First-principles data

Calculations on Sr2MoWO6 (P-1) with LDA+U (remark: doubtful: it includes the strain energy of another functional's geometry) yield an E_mix (ref. SrMoO3 and SrWO3, both C2/m) of -11.41 meV atom⁻¹.